Relaxed structures from a DFT study of Cu on Ge's site in Ge4SeS3 (P-1)

They can include metastable forms and reference structures, such as a clean host or a free molecule. Learned potentials proposed many of the starting structures, and made any amorphous part.

A periodic cell (CuGe31S24Se8, charge -1), relaxed in r2SCAN+rVV10 with forces of up to 0.14 eV/Å left:
64
Lattice="2.3529 -11.3034 -0.0003 -11.5463 -0.0593 -0.0006 -3.515 2.8268 -10.6645" pbc="T T T"
Ge -6.868 -7.424 -9.417
Ge -1.047 -7.448 -9.446
Ge -10.25 -4.666 -9.396
Ge -8.026 -1.792 -9.397
S -12.594 -5.129 -9.251
Ge -4.532 -4.653 -9.252
Ge -2.2 -1.771 -9.278
Ge -11.472 1.005 -9.349
Ge -5.686 1.059 -9.341
S -9.233 -7.878 -9.08
S -3.442 -7.823 -9.083
S -6.965 -5.011 -9.068
S -10.4 -2.237 -9.08
S -4.607 -2.193 -9.058
S -13.851 0.616 -9.054
S -8.076 0.629 -9.065
Cu -2.089 -4.294 -7.502
S -9.809 -5.041 -7.021
S -10.923 0.6 -7.002
S -5.154 0.642 -6.989
Se -6.359 -7.817 -6.933
Se -0.606 -7.699 -6.933
S -4.101 -5.022 -6.928
Se -7.512 -2.154 -6.909
Se -1.731 -2.088 -6.8
Ge -9.648 -7.428 -6.708
Ge -3.843 -7.365 -6.706
Ge -7.429 -4.689 -6.7
Ge -10.805 -1.819 -6.699
Ge -4.99 -1.768 -6.709
Ge -8.567 0.98 -6.701
Ge -2.782 1.055 -6.69
Ge -9.921 -9.554 -3.97
Ge -4.138 -9.508 -3.97
Ge -7.691 -6.765 -3.963
Ge -1.894 -6.722 -3.951
Ge -11.087 -3.917 -3.962
Ge -5.28 -3.873 -3.976
Ge -8.865 -1.133 -3.959
Ge -3.067 -1.126 -3.97
S -7.547 -9.171 -3.661
S -1.766 -9.13 -3.66
Se -10.925 -6.438 -3.696
Se -5.169 -6.393 -3.733
Se -12.117 -0.777 -3.72
Se -6.358 -0.729 -3.723
S -8.713 -3.53 -3.644
S -2.919 -3.514 -3.632
S -4.624 -9.168 -1.596
S 1.162 -9.176 -1.606
S -8.04 -6.35 -1.589
S -2.295 -6.329 -1.573
S -5.788 -3.518 -1.592
S 0 -3.511 -1.59
S -9.253 -0.696 -1.583
S -3.484 -0.668 -1.587
Ge -7.013 -9.579 -1.3
Ge -1.229 -9.554 -1.298
Ge -8.17 -3.933 -1.283
Ge -2.387 -3.911 -1.274
Ge -10.398 -6.826 -1.154
Ge -4.677 -6.75 -1.231
Ge -11.623 -1.146 -1.217
Ge -5.849 -1.104 -1.232

A periodic cell (CuGe31S24Se8, charge +1), relaxed in r2SCAN+rVV10 with forces of up to 0.12 eV/Å left:
64
Lattice="2.3529 -11.3034 -0.0003 -11.5463 -0.0593 -0.0006 -3.515 2.8268 -10.6645" pbc="T T T"
Ge -12.533 -7.49 -9.414
Ge -6.816 -7.466 -9.447
Ge -4.565 -4.652 -9.364
Ge -10.262 -4.646 -9.367
Ge -8.014 -1.818 -9.417
Ge -2.213 -1.754 -9.357
Ge -11.423 0.97 -9.359
Ge -5.632 1.009 -9.359
S -9.164 -7.911 -9.055
S -3.351 -7.872 -9.081
S -12.566 -5.127 -9.135
S -6.924 -5.058 -9.058
S -10.388 -2.26 -9.055
S -4.603 -2.22 -9.064
S -13.826 0.62 -9.063
S -8.031 0.595 -9.063
Cu -2.042 -4.321 -7.349
Se -6.282 -7.866 -6.98
S -9.72 -5.097 -7.025
S -4.051 -5.118 -7.05
S -10.892 0.584 -7.007
S -5.11 0.602 -7.005
Se -0.519 -7.747 -6.926
Se -7.485 -2.201 -6.926
Se -1.724 -2.092 -6.867
Ge -9.565 -7.476 -6.706
Ge -3.777 -7.442 -6.717
Ge -7.359 -4.715 -6.697
Ge -10.79 -1.814 -6.658
Ge -4.973 -1.801 -6.71
Ge -8.532 0.941 -6.701
Ge -2.745 1.006 -6.704
Ge -9.923 -9.524 -3.977
Ge -4.154 -9.507 -3.984
Ge -7.74 -6.74 -3.961
Ge -11.138 -3.862 -3.954
Ge -8.87 -1.118 -3.968
Ge -3.084 -1.08 -3.952
Ge -1.98 -6.7 -3.946
Ge -5.334 -3.824 -3.944
Se -11.017 -6.385 -3.681
Se -5.236 -6.354 -3.712
Se -12.124 -0.731 -3.687
Se -6.36 -0.72 -3.725
S -7.569 -9.127 -3.631
S -1.796 -9.099 -3.634
S -8.758 -3.509 -3.634
S -2.962 -3.475 -3.626
S -4.646 -9.152 -1.61
S 1.115 -9.117 -1.617
S -8.139 -6.327 -1.605
S -2.381 -6.3 -1.574
S -5.837 -3.499 -1.579
S -0.054 -3.475 -1.583
S -9.249 -0.675 -1.59
S -3.495 -0.633 -1.582
Ge -7.012 -9.574 -1.282
Ge -1.249 -9.532 -1.29
Ge -8.229 -3.905 -1.284
Ge -2.453 -3.87 -1.278
Ge -4.738 -6.755 -1.232
Ge 1.06 -6.725 -1.202
Ge -11.62 -1.115 -1.197
Ge -5.872 -1.077 -1.232

A periodic cell (CuGe31S24Se8, charge -3), relaxed in r2SCAN+rVV10 with forces of up to 0.18 eV/Å left:
64
Lattice="2.3529 -11.3034 -0.0003 -11.5463 -0.0593 -0.0006 -3.515 2.8268 -10.6645" pbc="T T T"
Ge -1.136 -7.251 -9.538
Ge -6.893 -7.39 -9.408
Ge -10.444 -4.617 -9.425
Ge -8.038 -1.804 -9.407
Ge -2.26 -1.748 -9.366
Ge -11.504 1.051 -9.363
Ge -5.673 1.06 -9.349
Ge -4.543 -4.627 -9.24
S -3.467 -7.808 -9.086
S -10.433 -2.205 -9.059
S -9.259 -7.832 -9.04
S -12.728 -5.007 -8.973
S -6.969 -5.003 -8.963
S -4.628 -2.198 -8.973
S -13.865 0.632 -9.01
S -8.062 0.622 -9.006
Se -0.573 -7.809 -6.967
S -9.803 -5.042 -6.989
S -10.955 0.676 -6.989
Se -6.38 -7.824 -6.912
S -4.067 -5.003 -6.916
Se -7.516 -2.149 -6.872
Se -1.765 -2.096 -6.881
S -5.14 0.628 -6.948
Ge -3.892 -7.35 -6.708
Ge -10.854 -1.732 -6.681
Ge -9.623 -7.474 -6.631
Ge -7.383 -4.645 -6.552
Cu -1.78 -4.546 -6.56
Ge -4.99 -1.773 -6.613
Ge -2.774 0.946 -6.596
Ge -8.585 0.98 -6.633
Ge -11.372 -4.238 -5.084
Ge -1.632 -6.437 -4.968
Ge -9.916 -9.569 -3.923
Ge -3.953 -9.541 -3.927
Ge -7.643 -6.759 -3.91
Se -10.889 -6.435 -3.928
Ge -5.269 -3.854 -3.858
Ge -8.794 -1.293 -3.895
Ge -3.079 -1.127 -3.846
S -1.649 -9.326 -3.669
Se -5.151 -6.391 -3.652
Se -12.108 -0.778 -3.668
Se -6.312 -0.759 -3.651
S -7.52 -9.191 -3.636
S -8.497 -3.588 -3.642
S -2.9 -3.525 -3.509
S -4.56 -9.191 -1.556
S 1.125 -9.064 -1.576
S -8.15 -6.34 -1.572
S -2.278 -6.313 -1.545
S -5.71 -3.552 -1.471
S -0.013 -3.529 -1.522
S -9.225 -0.748 -1.521
S -3.413 -0.715 -1.466
Ge -1.279 -9.542 -1.378
Ge 0.955 -6.597 -1.361
Ge -8.177 -3.895 -1.37
Ge -6.955 -9.625 -1.315
Ge -4.548 -6.74 -1.169
Ge -2.33 -3.968 -1.153
Ge -0.073 -1.211 -1.173
Ge -5.778 -1.148 -1.169

A periodic cell (CuGe31S24Se8, atomic moments summing to 0.8 μB), relaxed in r2SCAN+rVV10 with forces of up to 0.14 eV/Å left:
64
Lattice="2.3529 -11.3034 -0.0003 -11.5463 -0.0593 -0.0006 -3.515 2.8268 -10.6645" pbc="T T T"
Ge -12.552 -7.511 -9.425
Ge -6.84 -7.446 -9.431
Ge -10.256 -4.646 -9.374
Ge -8.032 -1.799 -9.412
Ge -11.455 0.992 -9.357
Ge -5.658 1.025 -9.355
Ge -4.563 -4.646 -9.327
Ge -2.229 -1.747 -9.329
S -12.575 -5.132 -9.185
S -9.199 -7.888 -9.071
S -3.389 -7.853 -9.094
S -6.944 -5.031 -9.059
S -10.406 -2.245 -9.064
S -4.623 -2.202 -9.063
S -13.85 0.629 -9.062
S -8.058 0.616 -9.07
Cu -2.052 -4.307 -7.412
Se -6.315 -7.84 -6.955
S -9.76 -5.07 -7.017
S -4.069 -5.077 -7.006
S -10.914 0.6 -7.004
S -5.139 0.63 -6.994
Se -0.561 -7.716 -6.92
Se -7.505 -2.173 -6.92
Se -1.734 -2.085 -6.841
Ge -9.598 -7.455 -6.709
Ge -3.803 -7.412 -6.727
Ge -7.393 -4.696 -6.694
Ge -10.801 -1.806 -6.67
Ge -4.989 -1.776 -6.706
Ge -8.551 0.962 -6.702
Ge -2.767 1.036 -6.693
Ge -9.918 -9.542 -3.977
Ge -4.138 -9.509 -3.981
Ge -7.718 -6.757 -3.964
Ge -5.313 -3.847 -3.955
Ge -8.865 -1.129 -3.959
Ge -3.074 -1.105 -3.961
Ge -1.934 -6.712 -3.944
Ge -11.114 -3.89 -3.949
S -7.553 -9.153 -3.654
Se -10.973 -6.41 -3.677
Se -5.206 -6.372 -3.724
Se -12.117 -0.758 -3.708
Se -6.355 -0.728 -3.726
S -1.774 -9.116 -3.649
S -8.735 -3.525 -3.633
S -2.942 -3.498 -3.628
S -4.627 -9.162 -1.605
S 1.147 -9.152 -1.609
S -8.087 -6.345 -1.594
S -2.344 -6.318 -1.568
S -5.811 -3.512 -1.582
S -0.03 -3.497 -1.579
S -9.245 -0.686 -1.583
S -3.481 -0.656 -1.583
Ge -7.006 -9.575 -1.297
Ge -1.232 -9.548 -1.295
Ge -8.197 -3.926 -1.278
Ge -2.424 -3.893 -1.275
Ge -10.437 -6.814 -1.174
Ge -4.71 -6.757 -1.235
Ge -11.618 -1.131 -1.211
Ge -5.854 -1.091 -1.234

A periodic cell (CuGe31S24Se8, charge -1), relaxed in r2SCAN+rVV10 with forces of up to 0.16 eV/Å left:
64
Lattice="2.3529 -11.3034 -0.0003 -11.5463 -0.0593 -0.0006 -3.515 2.8268 -10.6645" pbc="T T T"
Ge -6.865 -7.469 -9.41
Ge -10.322 -4.642 -9.39
Ge -4.494 -4.627 -9.366
Ge -8.023 -1.784 -9.427
Ge -2.232 -1.721 -9.426
Ge -11.48 1.023 -9.367
Ge -5.685 1.066 -9.385
S -3.54 -7.879 -9.186
S -12.672 -4.928 -9.169
S -9.248 -7.876 -9.069
S -6.893 -5.039 -9.093
S -10.384 -2.208 -9.095
S -4.609 -2.198 -9.102
S -13.86 0.645 -9.075
S -8.085 0.615 -9.081
Cu -1.555 -6.998 -8.784
S -9.765 -5.048 -7.025
S -3.97 -5.031 -7.031
S -10.934 0.605 -7.011
S -5.157 0.643 -7.021
Se -6.361 -7.81 -6.922
Se -7.511 -2.165 -6.94
Se -1.763 -2.089 -6.936
Se -0.513 -7.815 -6.849
Ge -3.818 -7.467 -6.831
Ge -1.571 -4.627 -6.813
Ge -9.6 -7.451 -6.693
Ge -7.393 -4.693 -6.736
Ge -10.793 -1.792 -6.727
Ge -4.998 -1.755 -6.741
Ge -8.562 0.975 -6.715
Ge -2.775 1.006 -6.687
Ge -9.913 -9.539 -3.977
Ge -4.131 -9.519 -3.976
Ge -7.675 -6.772 -3.974
Ge -1.87 -6.774 -4.013
Ge -11.084 -3.92 -3.973
Ge -5.299 -3.88 -3.988
Ge -8.862 -1.135 -3.974
Ge -3.087 -1.105 -3.993
Se -6.352 -0.744 -3.753
S -7.53 -9.172 -3.661
Se -10.916 -6.432 -3.703
Se -5.158 -6.398 -3.749
S -8.713 -3.534 -3.666
S -2.934 -3.507 -3.674
Se -12.126 -0.768 -3.747
S -1.766 -9.166 -3.649
S -4.642 -9.185 -1.609
S 1.177 -9.164 -1.608
S -8.047 -6.352 -1.589
S -2.293 -6.33 -1.608
S -5.782 -3.528 -1.614
S -0.023 -3.477 -1.601
S -9.248 -0.709 -1.613
S -3.47 -0.689 -1.615
Ge -7.029 -9.588 -1.295
Ge -1.198 -9.571 -1.275
Ge -8.17 -3.936 -1.304
Ge -2.408 -3.92 -1.306
Ge -5.841 -1.109 -1.258
Ge -10.417 -6.811 -1.197
Ge -4.661 -6.762 -1.25
Ge -11.641 -1.125 -1.247

A periodic cell (CuGe31S24Se8, charge +1), relaxed in r2SCAN+rVV10 with forces of up to 0.12 eV/Å left:
64
Lattice="2.3529 -11.3034 -0.0003 -11.5463 -0.0593 -0.0006 -3.515 2.8268 -10.6645" pbc="T T T"
Ge -6.814 -7.455 -9.436
Ge -10.229 -4.657 -9.359
Ge -4.462 -4.638 -9.352
Ge -13.71 -1.844 -9.387
Ge -7.957 -1.795 -9.41
Ge -11.428 1.001 -9.407
Ge -5.661 1.018 -9.38
S -9.185 -7.902 -9.08
S -3.515 -7.934 -9.079
S -6.851 -5.041 -9.059
S -12.58 -4.89 -9.058
S -10.303 -2.237 -9.064
S -4.531 -2.216 -9.074
S -13.796 0.587 -9.089
Cu -1.59 -6.931 -8.991
S -8.027 0.592 -9.031
S -10.897 0.581 -7.061
Se -6.371 -7.825 -6.951
Se -0.524 -7.787 -7.044
S -9.691 -5.08 -6.99
S -3.933 -5.044 -7.006
S -5.094 0.608 -7.022
Se -7.444 -2.183 -6.93
Se -1.709 -2.066 -6.908
Ge -2.756 1.048 -6.752
Ge -9.63 -7.471 -6.736
Ge -3.859 -7.462 -6.718
Ge -7.322 -4.709 -6.689
Ge -1.555 -4.596 -6.69
Ge -10.723 -1.802 -6.704
Ge -4.934 -1.789 -6.712
Ge -8.549 0.967 -6.676
Ge -9.923 -9.551 -3.991
Ge -4.174 -9.505 -3.976
Ge -7.712 -6.785 -3.978
Ge -1.958 -6.721 -3.972
Ge -11.102 -3.908 -4.002
Ge -5.342 -3.857 -3.991
Ge -8.9 -1.129 -3.966
Ge -3.113 -1.069 -4.001
Se -10.986 -6.432 -3.753
S -7.55 -9.185 -3.665
S -1.818 -9.115 -3.661
Se -5.204 -6.382 -3.747
S -8.733 -3.529 -3.663
S -2.976 -3.462 -3.669
Se -12.155 -0.762 -3.732
Se -6.396 -0.721 -3.738
S -4.678 -9.173 -1.62
S 1.12 -9.154 -1.632
S -8.103 -6.366 -1.613
S -2.334 -6.304 -1.607
S -5.834 -3.518 -1.62
S -0.057 -3.485 -1.629
S -9.283 -0.714 -1.607
S -3.527 -0.656 -1.642
Ge -7.07 -9.591 -1.297
Ge -1.258 -9.55 -1.311
Ge -10.485 -6.794 -1.27
Ge -8.21 -3.95 -1.313
Ge -2.431 -3.886 -1.307
Ge -5.89 -1.108 -1.263
Ge -4.709 -6.749 -1.25
Ge -0.119 -1.089 -1.237

A periodic cell (CuGe31S24Se8, charge -3), relaxed in r2SCAN+rVV10:
64
Lattice="2.3529 -11.3034 -0.0003 -11.5463 -0.0593 -0.0006 -3.515 2.8268 -10.6645" pbc="T T T"
Ge -6.812 -7.423 -9.552
Cu -1.125 -7.334 -9.479
Ge -2.267 -1.811 -9.541
Ge -4.481 -4.661 -9.416
Ge -10.329 -4.535 -9.359
Ge -8.111 -1.724 -9.449
Ge -11.426 0.95 -9.413
Ge -5.792 1.069 -9.401
S -3.445 -7.872 -9.169
S -9.19 -7.882 -9.111
S -12.652 -5.016 -9.145
S -6.878 -5.014 -9.121
S -4.626 -2.243 -9.121
S -13.856 0.583 -9.113
S -10.451 -2.135 -9.021
S -8.16 0.665 -9.02
Se -0.569 -7.786 -7.054
S -3.938 -5.058 -7.07
Se -6.367 -7.764 -7.01
S -9.758 -5.011 -6.997
Se -7.547 -2.146 -6.966
Se -1.819 -2.106 -6.992
S -5.18 0.638 -7.039
S -11.045 0.697 -7.022
Ge -3.812 -7.478 -6.841
Ge -1.556 -4.651 -6.822
Ge -7.392 -4.668 -6.731
Ge -5.041 -1.756 -6.742
Ge -2.819 1.071 -6.651
Ge -9.707 -7.412 -6.602
Ge -10.927 -1.693 -6.559
Ge -8.685 1.06 -6.582
Ge -9.837 -9.585 -4.125
Ge -7.641 -6.858 -4.055
Ge -1.813 -6.819 -4.095
Ge -5.282 -3.895 -3.968
Ge -3.006 -1.116 -3.998
Ge -4.086 -9.487 -3.928
Se -10.87 -6.429 -3.857
Ge -11.167 -3.865 -3.875
S -7.53 -9.181 -3.769
S -1.645 -9.222 -3.809
Se -5.135 -6.412 -3.786
Se -12.082 -0.771 -3.771
Se -6.424 -0.722 -3.772
S -2.922 -3.526 -3.686
S -8.793 -3.415 -3.658
Ge -9.018 -0.978 -3.749
S 1.224 -9.174 -1.751
S -2.233 -6.384 -1.709
S -8.067 -6.324 -1.672
S -4.371 -9.217 -1.626
S -0.002 -3.677 -1.576
S -5.815 -3.516 -1.622
S -3.485 -0.673 -1.643
Ge -1.177 -9.526 -1.434
Ge -10.424 -6.828 -1.356
Ge -4.567 -6.91 -1.305
Ge -2.305 -3.986 -1.327
Ge -8.217 -3.93 -1.348
Ge -5.854 -1.067 -1.319
S -9.187 -0.746 -1.335
Ge -7.185 -9.928 -0.273
Ge -11.363 -0.854 -0.343

A periodic cell (CuGe31S24Se8, charge -2, atomic moments summing to 0.6 μB), relaxed in r2SCAN+rVV10 with forces of up to 0.12 eV/Å left:
64
Lattice="2.3529 -11.3034 -0.0003 -11.5463 -0.0593 -0.0006 -3.515 2.8268 -10.6645" pbc="T T T"
Cu -1.184 -7.294 -9.618
Ge -6.77 -7.422 -9.548
Ge -2.248 -1.841 -9.522
Ge -4.48 -4.654 -9.404
Ge -10.356 -4.57 -9.369
Ge -8.054 -1.764 -9.439
Ge -11.412 0.929 -9.413
Ge -5.761 1.083 -9.399
S -3.452 -7.873 -9.191
S -12.67 -5.002 -9.168
S -9.151 -7.904 -9.117
S -6.872 -5.017 -9.107
S -4.613 -2.238 -9.107
S -13.845 0.56 -9.148
S -10.401 -2.186 -9.026
S -8.118 0.638 -9.047
Se -0.566 -7.785 -7.182
S -3.933 -5.058 -7.06
S -5.182 0.645 -7.056
Se -6.344 -7.786 -7.013
S -9.77 -5.012 -7.03
Se -7.518 -2.161 -6.956
Se -1.792 -2.11 -6.978
S -11.014 0.681 -7.025
Ge -3.788 -7.474 -6.845
Ge -1.55 -4.667 -6.823
Ge -7.388 -4.687 -6.731
Ge -5.013 -1.755 -6.737
Ge -2.823 1.09 -6.692
Ge -9.73 -7.404 -6.621
Ge -10.895 -1.705 -6.574
Ge -8.636 1.035 -6.632
Ge -9.842 -9.581 -4.089
Ge -7.666 -6.874 -4.036
Ge -1.895 -6.753 -4.033
Ge -5.288 -3.88 -3.978
Ge -2.987 -1.093 -3.996
Ge -4.191 -9.464 -3.889
Ge -11.16 -3.836 -3.876
S -1.76 -9.154 -3.767
Se -10.929 -6.398 -3.837
Se -5.155 -6.4 -3.769
Ge -8.951 -1.033 -3.81
Se -6.389 -0.699 -3.758
S -7.551 -9.185 -3.685
S -8.777 -3.462 -3.656
S -2.923 -3.505 -3.676
Se -12.072 -0.75 -3.668
S 1.165 -9.141 -1.717
S -8.069 -6.349 -1.659
S -2.279 -6.333 -1.651
S -4.511 -9.18 -1.55
S -5.797 -3.527 -1.62
S -3.475 -0.654 -1.648
S -0.018 -3.576 -1.525
Ge -1.206 -9.514 -1.403
S -9.118 -0.81 -1.377
Ge -10.435 -6.806 -1.341
Ge -4.642 -6.84 -1.273
Ge -8.192 -3.951 -1.336
Ge -2.359 -3.922 -1.306
Ge -5.833 -1.087 -1.306
Ge -11.345 -1.037 -0.511
Ge -7.062 -9.965 -0.324

A periodic cell (CuGe31S24Se8, atomic moments summing to 0.8 μB), relaxed in r2SCAN+rVV10 with forces of up to 0.13 eV/Å left:
64
Lattice="2.3529 -11.3034 -0.0003 -11.5463 -0.0593 -0.0006 -3.515 2.8268 -10.6645" pbc="T T T"
Ge -6.857 -7.454 -9.438
Ge -10.262 -4.652 -9.373
Ge -4.492 -4.641 -9.379
Ge -13.763 -1.808 -9.424
Ge -7.998 -1.794 -9.416
Ge -11.47 1.012 -9.386
Ge -5.677 1.01 -9.379
S -9.231 -7.882 -9.089
S -3.517 -7.943 -9.125
S -6.883 -5.031 -9.079
S -12.604 -4.922 -9.112
S -10.347 -2.226 -9.078
S -4.584 -2.217 -9.091
S -13.849 0.629 -9.092
S -8.069 0.603 -9.067
Cu -1.527 -7.013 -9.035
Se -0.542 -7.792 -7.002
S -9.736 -5.068 -7.004
S -3.949 -5.058 -7.045
S -10.93 0.602 -7.031
S -5.13 0.614 -7.013
Se -6.384 -7.825 -6.946
Se -7.484 -2.176 -6.93
Se -1.747 -2.069 -6.927
Ge -3.864 -7.48 -6.771
Ge -9.637 -7.461 -6.733
Ge -7.364 -4.704 -6.707
Ge -1.574 -4.602 -6.747
Ge -10.769 -1.79 -6.718
Ge -4.968 -1.784 -6.721
Ge -8.562 0.961 -6.708
Ge -2.776 1.037 -6.734
Ge -9.913 -9.544 -3.965
Ge -4.16 -9.512 -3.956
Ge -7.685 -6.788 -3.973
Ge -1.924 -6.74 -3.98
Ge -11.092 -3.89 -3.969
Ge -5.316 -3.862 -3.976
Ge -8.859 -1.13 -3.974
Ge -3.081 -1.081 -3.985
S -1.791 -9.132 -3.654
Se -10.961 -6.414 -3.725
Se -5.177 -6.387 -3.745
S -8.715 -3.532 -3.662
S -2.946 -3.481 -3.673
Se -12.121 -0.757 -3.716
Se -6.352 -0.732 -3.739
S -7.538 -9.184 -3.63
S -4.655 -9.177 -1.582
S 1.15 -9.152 -1.591
S -8.077 -6.351 -1.607
S -2.308 -6.308 -1.604
S -5.794 -3.529 -1.603
S -0.031 -3.479 -1.587
S -9.238 -0.718 -1.604
S -3.486 -0.664 -1.62
Ge -7.043 -9.604 -1.267
Ge -1.231 -9.552 -1.299
Ge -8.179 -3.929 -1.308
Ge -2.417 -3.888 -1.306
Ge -5.851 -1.11 -1.254
Ge -10.447 -6.79 -1.24
Ge -4.68 -6.749 -1.244
Ge -11.62 -1.124 -1.223

A periodic cell (CuGe31S24Se8, charge -1), relaxed in r2SCAN+rVV10 with forces of up to 0.12 eV/Å left:
64
Lattice="2.3529 -11.3034 -0.0003 -11.5463 -0.0593 -0.0006 -3.515 2.8268 -10.6645" pbc="T T T"
Ge -1.126 -7.383 -9.48
Ge -6.832 -7.419 -9.435
Ge -10.307 -4.635 -9.354
Ge -4.513 -4.617 -9.356
Ge -8.033 -1.773 -9.422
Ge -2.25 -1.742 -9.418
Ge -11.484 1.023 -9.365
Ge -5.722 1.064 -9.403
S -9.2 -7.854 -9.074
S -3.477 -7.827 -9.071
S -12.698 -5.024 -9.059
S -10.405 -2.211 -9.069
S -4.62 -2.202 -9.071
S -8.108 0.643 -9.068
S -6.922 -4.996 -9.044
S -13.865 0.612 -9.048
Se -0.58 -7.75 -6.964
S -9.77 -5.037 -6.993
S -3.981 -5.011 -6.994
S -10.949 0.617 -7.003
S -5.19 0.654 -7.031
Se -6.356 -7.8 -6.936
Se -7.53 -2.138 -6.923
Se -1.758 -2.106 -6.916
Ge -9.626 -7.442 -6.7
Ge -3.838 -7.418 -6.695
Ge -7.396 -4.661 -6.686
Ge -1.608 -4.635 -6.678
Ge -10.798 -1.779 -6.693
Ge -5.021 -1.735 -6.697
Ge -8.573 0.982 -6.689
Ge -2.829 1.042 -6.662
Ge -4.191 -9.498 -3.995
Ge -1.958 -6.723 -3.984
Ge -5.308 -3.864 -3.958
Ge -9.927 -9.508 -3.851
Ge -7.705 -6.767 -3.947
Ge -11.114 -3.902 -3.932
Ge -8.872 -1.097 -3.92
Ge -3.121 -1.12 -3.854
S -1.872 -9.08 -3.762
S -7.527 -9.161 -3.661
Se -10.975 -6.427 -3.734
Se -5.194 -6.381 -3.739
S -2.93 -3.539 -3.655
Se -12.134 -0.761 -3.735
Se -6.358 -0.721 -3.731
S -8.74 -3.503 -3.648
Cu -0.798 -9.918 -2.036
S -4.615 -9.163 -1.611
S -2.317 -6.358 -1.588
S -8.093 -6.324 -1.584
S -5.813 -3.522 -1.594
S -0.045 -3.482 -1.573
S -9.271 -0.668 -1.561
S 1.21 -9.115 -1.504
S -3.473 -0.761 -1.506
Ge -7.003 -9.535 -1.305
Ge -8.193 -3.917 -1.298
Ge -2.441 -3.934 -1.298
Ge -11.653 -1.115 -1.254
Ge -4.683 -6.76 -1.25
Ge 1.067 -6.756 -1.234
Ge -5.808 -1.086 -1.235

A periodic cell (CuGe31S24Se8, charge +1), relaxed in r2SCAN+rVV10 with forces of up to 0.10 eV/Å left:
64
Lattice="2.3529 -11.3034 -0.0003 -11.5463 -0.0593 -0.0006 -3.515 2.8268 -10.6645" pbc="T T T"
Ge -6.766 -7.444 -9.433
Ge -1.047 -7.404 -9.435
Ge -4.46 -4.617 -9.367
Ge -8.004 -1.765 -9.428
Ge -2.234 -1.754 -9.439
Ge -11.451 0.996 -9.372
Ge -5.673 1.041 -9.366
Ge -10.251 -4.639 -9.345
S -9.147 -7.879 -9.069
S -10.357 -2.23 -9.05
S -4.582 -2.212 -9.06
S -13.838 0.592 -9.051
S -8.071 0.639 -9.058
S -3.405 -7.841 -9.047
S -12.616 -5.059 -8.999
S -6.848 -5.022 -9.041
Se -0.519 -7.796 -6.955
S -9.704 -5.075 -7.011
S -3.946 -5.036 -7.007
S -10.924 0.595 -7.006
S -5.149 0.634 -7.009
Se -6.32 -7.807 -6.931
Se -7.492 -2.16 -6.949
Se -1.716 -2.146 -6.944
Ge -9.569 -7.474 -6.714
Ge -3.804 -7.433 -6.691
Ge -7.345 -4.673 -6.69
Ge -10.764 -1.796 -6.679
Ge -4.99 -1.757 -6.684
Ge -8.553 0.971 -6.686
Ge -2.779 0.995 -6.673
Ge -1.594 -4.653 -6.643
Ge -4.176 -9.474 -3.98
Ge -7.711 -6.774 -3.993
Ge -11.173 -3.88 -3.961
Ge -5.375 -3.856 -3.993
Ge -9.908 -9.5 -3.918
Ge -1.969 -6.742 -3.947
Ge -8.94 -1.066 -3.939
Ge -3.17 -1.103 -3.912
S -1.873 -9.083 -3.683
Se -11.031 -6.4 -3.711
Se -5.23 -6.358 -3.67
S -2.994 -3.515 -3.665
Se -12.183 -0.74 -3.745
Se -6.427 -0.683 -3.743
S -7.528 -9.155 -3.645
S -8.809 -3.471 -3.647
Cu -0.835 -9.889 -1.898
S -4.65 -9.138 -1.613
S 1.18 -9.079 -1.561
S -8.142 -6.301 -1.635
S -2.374 -6.303 -1.59
S -5.891 -3.487 -1.638
S -0.132 -3.457 -1.608
S -9.338 -0.657 -1.581
S -3.568 -0.74 -1.561
Ge -7.036 -9.535 -1.29
Ge -8.244 -3.909 -1.313
Ge -2.504 -3.876 -1.324
Ge -0.176 -1.035 -1.268
Ge -4.712 -6.752 -1.199
Ge 1.056 -6.732 -1.223
Ge -5.899 -1.066 -1.247

A periodic cell (CuGe31S24Se8, charge -3), relaxed in r2SCAN+rVV10 with forces of up to 0.14 eV/Å left:
64
Lattice="2.3529 -11.3034 -0.0003 -11.5463 -0.0593 -0.0006 -3.515 2.8268 -10.6645" pbc="T T T"
Ge -6.562 -7.078 -10.395
Ge -4.779 -4.859 -10.339
Ge -2.405 -1.668 -9.389
Ge -1.118 -7.41 -9.294
S -6.945 -4.974 -9.31
Ge -10.279 -4.694 -9.297
Ge -8.007 -1.775 -9.341
Ge -11.597 1.123 -9.349
Ge -5.707 1.079 -9.257
S -9.426 -7.864 -9.092
S -4.716 -1.966 -9.098
S -12.656 -5.041 -8.995
S -10.396 -2.243 -9.048
S -8.101 0.629 -9.002
S -13.96 0.672 -8.954
S -3.506 -7.794 -8.933
S -9.629 -5.101 -6.987
S -10.983 0.629 -6.991
Se -6.389 -7.777 -6.878
S -3.955 -5.018 -6.922
Ge -7.203 -4.805 -6.893
Se -7.503 -2.239 -6.899
Se -1.796 -2.093 -6.902
S -5.255 0.691 -6.885
Se -0.642 -7.713 -6.792
Ge -9.587 -7.521 -6.792
Ge -4.997 -1.756 -6.784
Ge -10.842 -1.76 -6.706
Ge -3.893 -7.359 -6.57
Ge -1.667 -4.628 -6.61
Ge -8.621 1.051 -6.631
Ge -2.888 1.065 -6.564
Ge -7.553 -6.881 -4.146
Ge -4.087 -9.504 -4.021
Ge -1.891 -6.797 -4.021
Ge -5.229 -3.925 -4.043
Ge -11.1 -3.887 -3.908
Ge -8.893 -1.115 -3.898
Ge -9.939 -9.491 -3.839
Ge -3.16 -1.08 -3.835
Se -10.94 -6.399 -3.686
Se -5.095 -6.439 -3.665
Se -12.183 -0.73 -3.687
Se -6.387 -0.745 -3.706
S -7.523 -9.227 -3.607
S -1.808 -9.114 -3.556
S -8.732 -3.518 -3.598
S -2.911 -3.5 -3.585
S -8.008 -6.382 -1.649
S -5.762 -3.594 -1.634
S -4.65 -9.152 -1.549
S 1.177 -9.122 -1.509
S -2.318 -6.282 -1.546
S -0.047 -3.441 -1.531
S -9.306 -0.683 -1.519
S -3.514 -0.688 -1.51
Cu -1.15 -9.599 -1.325
Ge -8.128 -4.006 -1.255
Ge -7.053 -9.568 -1.191
Ge -10.345 -6.814 -1.209
Ge -2.42 -3.836 -1.177
Ge -5.829 -1.183 -1.224
Ge -0.148 -1.019 -1.199
Ge -4.723 -6.697 -1.15
